Calculated properties

Compound & System & Functional & Remark & r(Cl–Al) for the newly formed bond, product [Å] \\
\hline
fluorinated α-Al2O3(0001), with 15.3 F per nm² & ligand transfer F* + SiCl4 → Cl* + SiFCl3, which hands Cl to a top Al atom (originally bonded to 3 O and 3 F; already with 1 Cl in place of as many F), 1.37 nm² cell & r2SCAN+rVV10 & a surface atom is also pulled from its site; the product has a lower form & 2.06 \\
6-fold site of α-AlF₃(01-12) & ligand transfer F* + GeCl4 → Cl* + GeFCl3, which hands Cl to a top Al atom (originally bonded to 6 F), A = 1.92 nm² per surface cell & r2SCAN+rVV10 & - & 2.14 \\